{"compound": "monoclinic Au2Cu4Sn3", "space_group": "C2/m", "method": "PBEsol", "mean first-shell distance at the Cu site [Å]": 2.759}
{"compound": "monoclinic SnCu2SbBi2", "space_group": "Cm", "method": "PBEsol", "mean first-shell distance at the Cu site [Å]": 2.831}
{"compound": "monoclinic CuH3NBr", "space_group": "P21", "method": "PBEsol", "mean first-shell distance at the Cu site [Å]": 1.966}
{"compound": "monoclinic Ba2Cu2PBiO", "space_group": "Cm", "method": "r2SCAN", "mean first-shell distance at the Cu site [Å]": 2.094}
{"compound": "monoclinic Cu4Rh2NiAl7", "space_group": "C2/m", "method": "r2SCAN", "mean first-shell distance at the Cu site [Å]": 2.670}